rhombohedral ordered Sn<sub>0.75</sub>Si<sub>0.25</sub>O<sub>2</sub> (space group R-3, No. 148), +2.4% equibiaxial strain in (0001)
functional: DFT-PBEsol
minimum optical phonon frequency ω<sub>min</sub> at the Γ point (imaginary modes negative): 93.98 cm⁻¹